rearranged form of amorphous Si3N4 with NH2 and NH, after replacing 0.9 NH2 per nm² by F, reaction NH2(surface) + 1/2 F2(g) → F(surface) + 1/2 N2(g) + H2(g), 1.16 nm² cell
functional: r2SCAN+rVV10
remark: not checked against measurements; its edge-sharing tetrahedra may be unusually reactive; one patch of a glass that a learned potential made
average ΔE of reaction over the coverage range from zero to the present coverage: -2.91 eV

initially bare TiN(100), after adsorbing 8.4 O per nm², reaction H2O(g) → O(surface) + H2(g), 0.71 nm² cell
functional: r2SCAN+rVV10
remark: not checked against measurements; a rebuilt layer, which a real surface needn't reach; the slab may be too thin
average ΔE of reaction over the coverage range from zero to the present coverage: -0.97 eV

hydroxylated monoclinic HfO₂(001), with 7.6 bridging OH per nm², after replacing 1.9 OH per nm² by F, reaction OH(surface) + HF(g) → F(surface) + H2O(g), surface unit cell of 1.05 nm²
functional: rev-vdW-DF2//r2SCAN+rVV10
remark: not checked against measurements
average ΔE of reaction over the coverage range from zero to the present coverage: -0.43 eV
mean differential reaction energy over the coverage step from 0.9 per nm² to this coverage: -0.43 eV

HBr-adsorbed α-quartz SiO₂(0001) (4.9 molecules/nm², initially bare with Si–O–Si termination), reaction HBr(g) → HBr(surface, split or whole), surface unit cell of 1.44 nm²
functional: RPBE//r2SCAN+rVV10
remark: not checked against measurements; a rebuilt layer, which a real surface needn't reach
average ΔE of reaction over the coverage range from zero to the present coverage: -0.33 eV
mean differential reaction energy over the coverage step from 3.5 per nm² to this coverage: -0.07 eV

Si0.5Ge0.5(100)-(2×1), with one H on each dimer atom, after replacing 1.6 H per nm² by Br, reaction H(surface) + HBr(g) → Br(surface) + H2(g), 1.23 nm² cell
functional: r2SCAN+rVV10
remark: this method missed its lab check on metals; one random arrangement of the alloy
average ΔE of reaction over the coverage range from zero to the present coverage: -0.93 eV
mean differential reaction energy over the coverage step from 0.8 per nm² to this coverage: -0.93 eV

hydroxylated rutile SnO2(110), with 4.7 terminal OH and 4.7 bridging OH per nm², after adsorbing 6.2 HF per nm², reaction HF(g) → HF(surface, split or whole), surface unit cell of 1.29 nm²
functional: r2SCAN+rVV10
remark: not checked against measurements; sensitive to the slab's thickness
average ΔE of reaction over the coverage range from zero to the present coverage: -1.02 eV
mean differential reaction energy over the coverage step from 4.7 per nm² to this coverage: -0.78 eV

Mo(110) surface carrying 3.6 adsorbed fluorine atoms per nm², with no termination before adsorption, reaction 1/2 F2(g) → F(surface), surface unit cell of 0.84 nm²
functional: RPBE//r2SCAN+rVV10
remark: r2SCAN+rVV10 missed its lab check
average ΔE of reaction over the coverage range from zero to the present coverage: -3.69 eV
mean differential reaction energy over the coverage step from 1.2 per nm² to this coverage: -3.73 eV

initially bare AlN(101̄0) surface at HF coverage of 2.2 nm⁻², reaction HF(g) → HF(surface, split or whole), surface unit cell of 0.93 nm²
functional: RPBE//r2SCAN+rVV10
remark: not checked against measurements
average ΔE of reaction over the coverage range from zero to the present coverage: -3.34 eV
mean differential reaction energy over the coverage step from 1.1 per nm² to this coverage: -3.56 eV